First-principles data

| Crystal | Case | Theory | Remark | Shear DW width (FK model) [nm] |
|---|---|---|---|---|
| AcBbA BcCaB → AcBbA CaAbC slide of an α-In2Se3-type In2S3 bilayer, upper layer fourfold side down, lower fourfold side up | at -2% biaxial strain, sites lettered from the bottom, anions in capitals | rev-vdW-DF2 | the same calculation in r2SCAN+rVV10 missed its lab check; a layer's own planes slip at some shifts, so it may keep its form only by symmetry | 3.71 |